Computed values

- Y3PSbAs in Pmmn, 2 + 2 superlattice: r²SCAN mean interatomic distance between arsenic and its 6 nearest neighbouring atoms 2.917 angstrom